Computed values

CuSn4 (Ccce), -3% biaxial strain in the (010) plane / PET-MAD-S 1.6 (machine-learned potential) (remark: doubtful) / strain energy: 17.23 meV per atom / mean in-plane normal stress in the tension-positive convention: -3.844 GPa